Q: What does r2SCAN+rVV10 give for the etch step (*N)2SiF2 + HF(g) → (*N)SiF3 + *NH (HF breaking the Si-N back bond, with a neighbouring group of the surface as the proton's relay; once the site has reacted with 1 HF) on (10-10)-oriented β-Si3N4 covered by NH2 and NH species at respective areal densities of 4.5 and 4.5 per nm² (1.32 nm² surface cell)?
A: The zero-point energy term ΔZPE in the reaction barrier from the adsorbed state is -0.05 eV, the ΔZPE (separated reactants → TS) is 0.01 eV, the vibrational zero-point correction to ΔE_ads of the unreacted molecule is 0.06 eV and the ΔZPE of reaction, from isolated reactants to product is 0.13 eV.

Q: What does r2SCAN+rVV10 give for the band of the antisymmetric N-C stretch of CH3 bonded to N (mixed with the rock of CH3 bonded to N; one mode per cell) at the reacting site after the step SiMe3* → SiMe2* + Me* (earlier: SiMe3(NMe2) dissociates at its bond to NMe2) on pristine Ru(0001) slab (cell area 1.0 nm²) (remark: not checked against measurements; the product may have lower forms)?
A: The integrated IR absorption intensity per cell, polarised along the surface normal is 0.0 km/mol.

Q: What does DFT (PBEsol) give for the band of the bend of SH bonded to Ge (the lower in wavenumber of 2 such; one mode per cell) at the reacting site before the step S-H* + SiMe3(NMe2) → S-SiMe3* + HNMe2 on Ge(100)-(2×1), with one SH and one H on each dimer, and every SH on the same side of the row (1.3 nm² cell) (remark: not checked against measurements; rough, from few k-points)?
A: The total in-plane IR intensity per cell (both components added) is 54 km/mol.

Q: What does DD-RSH-CAM give for a palladium interstitial defect in low quartz (silica) (remark: a lower state may be missing; less sure for a partly filled d or f shell; a charge may not be stable; the carriers may be the host's own; the host's gap may be too wide; this method missed its lab check)?
A: The (3+/2+) thermodynamic transition level above the valence band edge is 0.01 eV and the (3+/2+) thermodynamic transition level below the conduction band edge is 10.95 eV.